1. K8Bi3Ta5O24 [R3]: G₀W₀@r2SCAN complexity factor of the electrons by G0W0 1.9, electron mass by G0W0, in the lightest direction 0.50 mₑ, electron mass by G0W0, in the heaviest direction 10.19 mₑ, assured complexity factor of the electrons by G0W0 1.7, assured density-of-states mass of the electrons by G0W0 1.01 mₑ
2. NaNbS2 [P63/mmc]: G₀W₀@r2SCAN complexity factor of the electrons by G0W0 6.3, electron mass by G0W0, in the lightest direction 0.45 mₑ, electron mass by G0W0, in the heaviest direction 0.80 mₑ, assured complexity factor of the electrons by G0W0 6.3, assured density-of-states mass of the electrons by G0W0 2.15 mₑ
3. Ag2HgGeTe2S2 [C2, #5]: G₀W₀@r2SCAN complexity factor of the electrons by G0W0 0.9, electron mass by G0W0, in the lightest direction 0.12 mₑ, electron mass by G0W0, in the heaviest direction 0.16 mₑ, assured complexity factor of the electrons by G0W0 0.9, assured density-of-states mass of the electrons by G0W0 0.12 mₑ
4. KNbS2 [P63/mmc, #194]: G₀W₀@r2SCAN complexity factor of the electrons by G0W0 10.3, electron mass by G0W0, in the lightest direction 0.34 mₑ, electron mass by G0W0, in the heaviest direction 16.42 mₑ, assured complexity factor of the electrons by G0W0 10.1, assured density-of-states mass of the electrons by G0W0 2.34 mₑ
5. cubic ZrOS: G₀W₀@r2SCAN complexity factor of the electrons by G0W0 4.5, electron mass by G0W0, in the lightest direction 1.18 mₑ, electron mass by G0W0, in the heaviest direction 1.18 mₑ, assured complexity factor of the electrons by G0W0 4.5, assured density-of-states mass of the electrons by G0W0 3.19 mₑ
6. PdSiSe3 [C2/m, #12]: G₀W₀@r2SCAN complexity factor of the electrons by G0W0 2.5, electron mass by G0W0, in the lightest direction 0.33 mₑ, electron mass by G0W0, in the heaviest direction 1.80 mₑ, assured complexity factor of the electrons by G0W0 2.5, assured density-of-states mass of the electrons by G0W0 0.86 mₑ
7. WTeSe [P63mc, #186]: G₀W₀@r2SCAN complexity factor of the electrons by G0W0 3.8, electron mass by G0W0, in the lightest direction 0.53 mₑ, electron mass by G0W0, in the heaviest direction 0.55 mₑ, assured complexity factor of the electrons by G0W0 3.8, assured density-of-states mass of the electrons by G0W0 1.30 mₑ
8. NaNbSe2 [P63/mmc, #194]: G₀W₀@r2SCAN complexity factor of the electrons by G0W0 6.4, electron mass by G0W0, in the lightest direction 0.44 mₑ, electron mass by G0W0, in the heaviest direction 0.81 mₑ, assured complexity factor of the electrons by G0W0 6.4, assured density-of-states mass of the electrons by G0W0 2.18 mₑ